DFT results

## Al3ZnO5 in P2_1/m, #11, spin-restricted
r2SCAN results
density: 3.82 g/cm³
cohesive energy: 5.83 eV/atom
states at Fermi level: 0.025 per eV per atom

## V12Cu3Ga4AlN4 in P1
r2SCAN results
density: 7.01 g/cm³
energy above competing phases: 13 meV/atom
cohesive energy: 4.96 eV/atom
states at Fermi level: 0.46 per eV per atom

## AlMo4N8 in P-1, no spin
r2SCAN results
density: 3.30 g/cm³
cohesive energy: 5.43 eV/atom

## VO2F in P1, #1
r2SCAN results
density: 3.62 g/cm³
energy above competing phases: 28 meV/atom
cohesive energy: 5.43 eV/atom

## InLaO3 in C2/m, #12
r2SCAN results
density: 5.91 g/cm³
cohesive energy: 5.69 eV/atom

## Au10Se15S7O21 in P1, no spin
r2SCAN+rVV10 results
density: 6.39 g/cm³
cohesive energy: 3.69 eV/atom

## Zr10RhSnSb4 in I422
r2SCAN results
density: 7.72 g/cm³
energy above competing phases: 24 meV/atom
cohesive energy: 5.48 eV/atom
states at Fermi level: 0.72 per eV per atom

## BiAu2AgO in P1, #1
r2SCAN+rVV10 results
density: 13.01 g/cm³
energy above competing phases: 62 meV/atom
cohesive energy: 3.66 eV/atom
states at Fermi level: 0.21 per eV per atom

## GaFe2YC in Cmcm, #63
r2SCAN results
density: 6.56 g/cm³
energy above competing phases: 54 meV/atom
cohesive energy: 5.08 eV/atom
states at Fermi level: 0.42 per eV per atom

## CuNiF8 in P2/c
r2SCAN results
density: 4.11 g/cm³
energy above competing phases: 87 meV/atom
cohesive energy: 2.93 eV/atom

## Ni3Ce5Sr in R-3m, #166
r2SCAN results
density: 7.30 g/cm³
energy above competing phases: 64 meV/atom
cohesive energy: 4.15 eV/atom
states at Fermi level: 0.82 per eV per atom

## SnGaBi2Te6 in P-1, #2
r2SCAN+rVV10 results
density: 6.64 g/cm³
energy above competing phases: 45 meV/atom
cohesive energy: 2.91 eV/atom
states at Fermi level: 0.06 per eV per atom

## SnZrGeO6 in P4_2nm, #102
r2SCAN+U+rVV10 results
density: 6.17 g/cm³

## GaSiAsO5 in P1, #1
r2SCAN+rVV10 results
density: 4.06 g/cm³
energy above competing phases: 47 meV/atom
cohesive energy: 5.32 eV/atom

## Cu4NiP2 in R-3m, #166
r2SCAN+rVV10 results
density: 7.17 g/cm³
energy above competing phases: 76 meV/atom
cohesive energy: 4.19 eV/atom
states at Fermi level: 0.35 per eV per atom

## Cu2Se3 in Pmn2_1, #31
r2SCAN+rVV10 results
density: 6.18 g/cm³
energy above competing phases: 19 meV/atom
cohesive energy: 3.42 eV/atom
states at Fermi level: 0.59 per eV per atom

## W2S5 in Amm2, #38
r2SCAN+rVV10 results
density: 6.26 g/cm³
energy above competing phases: 174 meV/atom
cohesive energy: 5.21 eV/atom
states at Fermi level: 0.20 per eV per atom

## ScInS2 in P63/mmc
r2SCAN results
density: 4.13 g/cm³
energy above competing phases: 42 meV/atom
cohesive energy: 4.59 eV/atom

## NbCrO5 in C2, #5
r2SCAN+U+rVV10 results
density: 4.32 g/cm³
energy above competing phases: 70 meV/atom

## TiInN2 in P3, #143
r2SCAN results
density: 6.13 g/cm³
energy above competing phases: 125 meV/atom
cohesive energy: 5.08 eV/atom
states at Fermi level: 0.19 per eV per atom

## Ga5CrTi2 in P4/mmm, #123
PBEsol results
density: 7.18 g/cm³
energy above competing phases: 38 meV/atom
states at Fermi level: 0.33 per eV per atom

## CoC4 in P-3m1, #164
r2SCAN+rVV10 results
density: 3.97 g/cm³
energy above competing phases: 39 meV/atom
cohesive energy: 7.13 eV/atom

## Fe5V4O15 in C2/c
r2SCAN+U results
density: 4.09 g/cm³
energy above competing phases: 52 meV/atom

## wurtzite CoO in P63mc
r2SCAN+U results
density: 5.21 g/cm³
measured: CoO (fcc, Fm-3m): density = 6.45 g/cm³